wurtzite GaN in P63mc by HSE06 with spin-orbit coupling, on the junction's k-mesh -> computed bandgap of the junction crystal including SOC 3.19 eV
Cu5CsS3 in Pmma, #51 by HSE06 with spin-orbit coupling, on the junction's k-mesh -> computed bandgap of the junction crystal including SOC 1.23 eV
SnHfO4 in P2/c, #13 by HSE06 with spin-orbit coupling, on the junction's k-mesh -> computed bandgap of the junction crystal including SOC 5.21 eV
UCa3O6 in R-3, #148 by HSE06 with spin-orbit coupling, on the junction's k-mesh -> computed bandgap of the junction crystal including SOC 3.80 eV